DFT results

Within r2SCAN, copper chromium disulfide in P-3m1 is found to have an energy of formation of -0.71 eV/atom.
Within r2SCAN, Mn$_2$HgF$_6$ in P4$_2$/mnm is found to have a net moment of 0.00 μB/atom.
Within PBEsol, Pb2GaVO6 in P4/mmm is found to have an energy of formation of -1.76 eV/atom.
Within SevenNet-0 (machine-learned potential), Tl$_3$PBr$_6$ in Fm-3m is found to have an energy of formation of -0.64 eV/atom.
Within PET-OMat-S (machine-learned potential), YInAlN$_3$ in P3m1 is found to have a volume of 12.1 Å³/atom.
TiNbGe$_2$ in Pmm2 was studied in PBE, where its density equals 7.105 g/cm³, its mean distance to the nearest neighbour equals 2.744 Å, its lattice constant a equals 3.004 Å, its lattice constant b equals 4.265 Å, its lattice constant c equals 5.218 Å and its mean distance from the Nb site to its 12 nearest neighbours equals 2.886 Å.
B$_3$NPAs in P3m1 was studied in PET-MAD-S 1.6 (machine-learned potential), where its elastic constant C44 equals 133.0 GPa, its Poisson's ratio (Hill average) equals 0.270, its Vickers hardness (empirical estimate) equals 15.51 GPa, its longitudinal speed of sound in a polycrystal equals 8.989 km/s, its transverse speed of sound in a polycrystal equals 5.047 km/s and its elastic Debye temperature equals 764.7 K.
Within MACE-MPA-0 (machine-learned potential), a freestanding sheet of chromium germanium telluride (under an in-plane biaxial strain of +1.2%) is found to have an energy relative to the unstrained cell of 2.438 meV/atom and a mean in-plane stress, positive in tension of 0.758 N/m.